rhombohedral BiSbTe3 (R3m, no. 160), 2D sheet, 1L
functional: rev-vdW-DF2
electron affinity: 4.49 eV

ordered AlTe0.5Se0.5, Bi atom occupying a Se lattice site in a sheet, 1-in-12 replacement
functional: PBE+D3
remark: doubtful
electron affinity: 4.89 eV

monoclinic SnGe2N4 (P2_1/m, no. 11), (010) surface plane, 4.8-Å-thick slab
functional: SCAN
electron affinity: 5.87 eV

wurtzite HgTe, (10-10) surface plane, 16.0-Å-thick slab
functional: r²SCAN
electron affinity: 4.57 eV
lab value: HgTe (F-43m): electron affinity = 5.5 eV